| Crystal | Space group | System | Functional | Remark | Calculated band gap [eV] | measured |
|---|---|---|---|---|---|---|
| K3BAs2 | C2/c | - | HSE06 | - | 2.0 | - |
| PbSnTe2 | R-3m | start: r²SCAN | GW (G0W0@r2SCAN) | - | 0.8 | - |
| cubic CaTiO3 | Pm-3m | - | HSE06 | - | 3.4 | CaTiO3 (perovskite, Pnma): band gap 3.49 eV (commercial sample) |
| Cd4Se3S | P-43m | - | r2SCAN+rVV10 | - | 1.1 | - |
| Y3Ni6Zn5 | Immm | - | r2SCAN | - | 0.0 | - |
| Ti2CrPd | Fm-3m | - | r2SCAN | - | 0.0 | - |
| PbPr2Ge2S8 | Cc | - | GW (G0W0@HSE06) | 4f levels left out | 3.6 | - |
| InAlN2 | Pna21 | - | HSE06 | - | 2.8 | Al0.5In0.5N (alloy, wurtzite, P63mc): optical gap 2.56 eV (film, sputtered on sapphire, degenerate n-type 10^20-10^21 cm-3, Burstein-Moss shifted) |
| P2S3 | C2/m | - | GW (G0W0@r2SCAN) | - | 0.7 | - |
| NiRh2Te4 | C2/m | - | r2SCAN | - | 0.0 | - |
| Ag2I3Br | P21/m | - | HSE06 | - | 1.3 | - |
| CaAl2O(BO3)2 | R-3c | - | HSE06 | - | 6.6 | - |
| Cs3Ca2I2Br5 | I4/mmm | - | HSE06 | - | 5.2 | - |
| NbVO4 | Pbcn | - | HSE06 | - | 1.9 | - |
| Hg3Te2Br2 | I213 | - | r2SCAN+rVV10 | - | 1.9 | band gap 2.7 eV (cubic) |
| BaCu3S3 | Pm-3n | - | HSE06 with spin-orbit coupling | - | 0.0 | - |
| SrSeO3 | P21/m | - | HSE06 | - | 5.2 | - |
| Li2Cd2O3 | R-3m | - | r2SCAN | - | 1.6 | - |
| Ba2SrSeO6 | Fm-3m | - | HSE06 | - | 4.7 | - |
| In2AsP | P-4m2 | - | HSE06 | - | 0.9 | - |
| MgAlBO4 | Pnma | - | HSE06 | - | 8.3 | - |
| CaAg9Al2 | I41/amd | - | HSE06 | - | 0.0 | - |
| thortveitite (Sc2Si2O7) | C2/m | - | HSE06 | - | 6.4 | - |
| Al11O15N | Cm | - | HSE06 | - | 5.5 | - |
| YSb3Se6 | P21/m | - | HSE06 | - | 1.0 | - |
| Tl2S3 | Cmc21 | - | HSE06 | - | 1.3 | - |
| Ca3In(BO3)3 | R-3 | - | HSE06 | - | 5.3 | - |
| Al2BiSb | I-42d | - | optB86b-vdW | - | 0.5 | - |
| Na3Ca3AlAs4 | P63mc | - | r2SCAN | - | 1.3 | - |
| VTe4 | P4/mcc | - | HSE06 | - | 0.2 | - |
| LiNb2O5 | P1 | - | HSE06 | - | 1.8 | - |
| SrIn2P2 | P63/mmc | - | DD-RSH-CAM with spin-orbit coupling | - | 1.0 | - |